We ran r2SCAN meta-GGA on the VHfAs(210) surface (Pnma) and found that its r2SCAN E_ads(CH₄, molecular) is -0.22 eV.
When the (121) surface of ThMnAl (Imma) is calculated with r2SCAN meta-GGA, the r2SCAN E_ads(CH₄, molecular) is -0.21 eV.
When the PdAsSe(100) surface (P2₁3) is calculated with r2SCAN meta-GGA, the r2SCAN E_ads(CH₄, molecular) is -0.07 eV.
When the Al₂Fe₂DyB(001) surface (P4/mmm) is calculated with r2SCAN meta-GGA, the r2SCAN E_ads(CH₄, molecular) is -0.28 eV.
When the (001) surface of Sr2AlO4 (I4/mmm) is calculated with r2SCAN meta-GGA, the r2SCAN E_ads(CH₄, molecular) is -0.13 eV.
When the VSiO₃(110) surface (C2/c) is calculated with r2SCAN meta-GGA, the r2SCAN E_ads(CH₄, molecular) is -0.33 eV.
When the Sn₃Hf₅(101̄0) surface (P6₃/mcm) is calculated with r2SCAN meta-GGA, the r2SCAN E_ads(CH₄, molecular) is -0.12 eV.
When the (100) surface of half-Heusler TiPtGe (F-43m) is calculated with r2SCAN meta-GGA, the r2SCAN E_ads(CH₄, molecular) is -0.15 eV.
When the (010) surface of SmCoGa4 (Cmcm) is calculated with r2SCAN meta-GGA, the r2SCAN E_ads(CH₄, molecular) is -0.23 eV.
We ran r2SCAN meta-GGA on the CoNbB₃(010) surface (Cmcm) and found that its r2SCAN E_ads(CH₄, molecular) is -0.07 eV.
We ran r2SCAN meta-GGA on the IrMoTa₂(110) surface (Fm3̄m) and found that its r2SCAN E_ads(CH₄, molecular) is -0.13 eV.
We ran r2SCAN meta-GGA on the In₃Au₂Sc₃(101̄0) surface (P6̄2m) and found that its r2SCAN E_ads(CH₄, molecular) is -0.25 eV.
We ran r2SCAN meta-GGA on the Ga₂Zn₂Sm(001) surface (I4/mmm) and found that its r2SCAN E_ads(CH₄, molecular) is -0.26 eV.
We ran r2SCAN meta-GGA on the Sc₄O₅(130) surface (I4/m) and found that its r2SCAN E_ads(CH₄, molecular) is -0.20 eV.
We ran r2SCAN meta-GGA on the inverse spinel diiron nickel tetraoxide(001) surface (P4₁22) and found that its r2SCAN E_ads(CH₄, molecular) is -0.14 eV.
When the (110) surface of chalcopyrite LiInTe2 (I-42d) is calculated with r2SCAN meta-GGA, the r2SCAN E_ads(CH₄, molecular) is -0.12 eV.
We ran r2SCAN meta-GGA on the Al₁₆Os₇Sc₆(111) surface (Fm3̄m) and found that its r2SCAN E_ads(CH₄, molecular) is -0.18 eV.
We ran r2SCAN meta-GGA on the MgBa₂Te₃(101) surface (Pnma) and found that its r2SCAN E_ads(CH₄, molecular) is -0.16 eV.
We ran r2SCAN meta-GGA on the NiTa₅(001) surface (C2/m) and found that its r2SCAN E_ads(CH₄, molecular) is -0.16 eV.
We ran r2SCAN meta-GGA on the GaAg₃La₄(104) surface (P4/mmm) and found that its r2SCAN E_ads(CH₄, molecular) is -0.16 eV.
When the (0001) surface of PrCuAl2 (R-3m) is calculated with r2SCAN meta-GGA, the r2SCAN E_ads(CH₄, molecular) is -0.23 eV.
When the RuNiS₄(010) surface (P2₁/c) is calculated with r2SCAN meta-GGA, the r2SCAN E_ads(CH₄, molecular) is -0.17 eV.
We ran r2SCAN meta-GGA on the Cr₄InSe₈(100) surface (F4̄3m) and found that its r2SCAN E_ads(CH₄, molecular) is -0.06 eV.
When the Nb₅Sr₄O₁₅(201̄) surface (C2/m) is calculated with r2SCAN meta-GGA, the r2SCAN E_ads(CH₄, molecular) is -0.28 eV.
When the (001) surface of Cu2GeSe3 (Cc) is calculated with r2SCAN meta-GGA, the r2SCAN E_ads(CH₄, molecular) is -0.08 eV.
When the AlScGe(100) surface (Cmcm) is calculated with r2SCAN meta-GGA, the r2SCAN E_ads(CH₄, molecular) is -0.22 eV.
We ran r2SCAN meta-GGA on the (111) surface of LiRhGa2 (Fm-3m) and found that its r2SCAN E_ads(CH₄, molecular) is -0.12 eV.
When the (100) surface of AlCr4Se8 (F-43m) is calculated with r2SCAN meta-GGA, the r2SCAN E_ads(CH₄, molecular) is -0.07 eV.
We ran r2SCAN meta-GGA on the dilithium oxide(110) surface (Fm3̄m) and found that its r2SCAN E_ads(CH₄, molecular) is -0.12 eV.
We ran r2SCAN meta-GGA on the (010) surface of Cu2HgGeSe3S (Cm) and found that its r2SCAN E_ads(CH₄, molecular) is -0.11 eV.
We ran r2SCAN meta-GGA on the AgPt₄Mg(131) surface (Cmmm) and found that its r2SCAN E_ads(CH₄, molecular) is -0.10 eV.
We ran r2SCAN meta-GGA on the ZnLa₃Si₃(001) surface (Cmcm) and found that its r2SCAN E_ads(CH₄, molecular) is -0.18 eV.